[rev-vdW-DF2] a-SiO2 (4.1 OH/nm²), band of the bend of OH bonded to Si (mixed with the motion of the slab's own bonds; antisymmetric Si-O stretch of OH bonded to Si; the 2nd highest in wavenumber of 4 such; 2 modes per cell), cell area 1.5 nm² (remark: not checked against measurements; one small patch, and a learned potential made the glass): infrared intensity (per cell, field normal to the surface) = 0.2 km/mol
[rev-vdW-DF2] otherwise H-saturated Si(111) surface, band of the rock of GeH3 bonded to Si (mixed with the motion of the slab's own bonds; 2 modes per cell) at the reacting site after the step GeH4(g) → GeH3* + H* (at two neighbouring top atoms (bare Si and bare Si)), cell area 1.2 nm² (remark: not checked against measurements; the product may have lower forms; less sure, as it couples to atoms that were held): infrared intensity (per cell, field normal to the surface) = 0.0 km/mol